HSEsol gives TiRhPtZn in I-4m2 a density of states within about 0.4 eV of the Fermi energy of 0.411 states/eV per atom.